Calculated properties

At the rev-vdW-DF2//r2SCAN+rVV10 level, the reaction HfCl4 → HfCl3* + Cl* at a full inhibitor layer of aniline (bound by aniline → C6H6N* + ½ H2; 4.5 per nm²) on pristine (100) surface of TiN (A = 1.78 nm² per cell) (remark: not checked against measurements; other bonds change too; the inhibitors move aside, over an unknown barrier) shows an energy of the adsorbed products relative to the separated reactants of -0.76 eV. According to RPBE//r2SCAN+rVV10, the reaction 1/2 S2(g) → S(surface) on initially bare Cu(110), after adsorbing 5.6 S per nm² (0.72 nm² cell) (remark: r2SCAN+rVV10 missed its lab check) has an integral reaction energy at this coverage, averaged from zero coverage of -1.92 eV and a ΔE_r averaged over the coverage interval starting at 2.8 nm⁻² and ending at this coverage of -1.87 eV.